| formula | symmetry | case | theory | remark | net spin moment of the cell [μB] | largest spin moment on one atom [μB] |
|---|---|---|---|---|---|---|
| trirutile Ta2VO6 | - | Zr-for-Ta substitution, site fraction 1/8 | OFR2 | not the ground state | 11 | 2.251 |
| rock-salt cadmium sulfide | Fm-3m | Sb-for-Cd substitution, 25% Sb doping | PBEsol | doubtful | 0.120 | 0.042 |
| CoC4N6 | Pnnm | Se substituting for N (next to 1 C), 1 in 24 | r2SCAN+rVV10 | doubtful: the cells may be in different spin or electronic states, so their differences needn't come from the stated change | 7 | 2.506 |
| orthorhombic lanthanum tantalate | - | Te-for-Ta substitution, 25% Te doping | optB88-vdW | - | 0.994 | 0.209 |